| Crystal | Symmetry | System | Method | Heat of formation [eV atom⁻¹] |
|---|---|---|---|---|
| C2CrMoTaV | Pm | superlattice with 1/1 periodicity | PET-OMat-S (machine-learned potential) | -0.34 |